Compound  Space group  Case  Theory  Result
Ir3Rh2  I4/mmm, #139  -  DFT-r2SCAN  unit cell dimension a 2.704 Å; unit-cell edge length c 19.16 Å; ρ_calc 18.55 g/cm^3; average nearest-neighbour interatomic distance 2.694 Å; closest atom–atom distance 2.686 Å
La3Y2ScTe6  P-1, #2  I-for-Te substitution (ITe) (next to 3 La, 1 Sc and 2 Y), 1/18 substitution  DFT-r2SCAN  unit cell dimension a 4.408 Å; unit-cell edge length b 8.967 Å; unit-cell edge length c 10.00 Å; mean distance between the dopant and its 6 nearest neighbours 3.290 Å; change in average atomic volume 0.203 %
CaTiN2  Pmmn, #59  Si-for-N substitution (SiN) (6-fold site), 1/16 substitution  DFT-r2SCAN  unit cell dimension a 3.926 Å; unit-cell edge length b 3.679 Å; unit-cell edge length c 7.752 Å; ⟨d_NN⟩ at the dopant site 2.380 Å; change in average atomic volume 4.781 %
MgZn4S3Se2  I-4m2, #119  -  DFT-HSE06  unit cell dimension a 5.565 Å; unit-cell edge length b 5.565 Å; unit-cell edge length c 28.04 Å; ρ_calc 4.130 g/cm^3; average nearest-neighbour interatomic distance 2.401 Å; average distance from Zn to its 4 nearest neighbors 2.388 Å
Se2Cl  C2/m  Sb substituting for Se (3-fold site), 1 in 24  r2SCAN+D3(BJ)  unit cell dimension a 12.95 Å; unit-cell edge length b 3.604 Å; unit-cell edge length c 7.559 Å; mean distance between the dopant and its 3 nearest neighbours 2.619 Å; change in average atomic volume 1.591 %
MgAuBiTe3  P21/m, #11  -  DFT-r2SCAN  unit cell dimension a 8.683 Å; unit-cell edge length b 4.426 Å; unit-cell edge length c 9.603 Å
Ge6Si3C  Cm, #8  Bi-for-Ge substitution (BiGe) (site 3 of 6), 1/18 substitution  DFT-r2SCAN  unit cell dimension a 6.695 Å; unit-cell edge length b 3.867 Å; unit-cell edge length c 15.90 Å; mean distance between the dopant and its 4 nearest neighbours 2.630 Å; change in average atomic volume 2.872 %
ScNbCo4  F-43m, #216  Zn-for-Co substitution (ZnCo), 1/16 substitution  DFT-r2SCAN  unit cell dimension a 6.747 Å; mean distance between the dopant and its 6 nearest neighbours 2.423 Å; change in average atomic volume 1.314 %
Ba3Mg4Zn4  I-42m, #121  -  DFT-r2SCAN  unit cell dimension a 8.629 Å; unit-cell edge length c 8.629 Å
PbFCl-type EuOCl  -  F-for-O substitution (FO), 1/8 substitution  DFT-PBEsol  unit cell dimension a 3.931 Å; unit-cell edge length c 6.728 Å; mean distance between the dopant and its 4 nearest neighbours 2.388 Å; change in average atomic volume 0.999 %
InGa4NAs4  R3m, #160  -  DFT-r2SCAN  unit cell dimension a 3.918 Å; unit-cell edge length c 47.84 Å
PtPbAsO6  P312, #149  -  DFT-PBEsol  unit cell dimension a 5.094 Å; unit-cell edge length c 5.080 Å